First-principles data

| compound | case | method | remark | infrared intensity I⊥ (per cell, field perpendicular to the surface plane) [km/mol] |
|---|---|---|---|---|
| Ge(100)-(2×1), with one OH and one H on each dimer, and every OH on the same side of the row | band of the O-H stretch of OH bonded to Ge (2 modes per cell) at the reacting site before the step O-H* + Hf(NMe2)4 → O-Hf(NMe2)3* + HNMe2, 1.3 nm² cell | DFT (PBEsol) | not checked against measurements | 35 |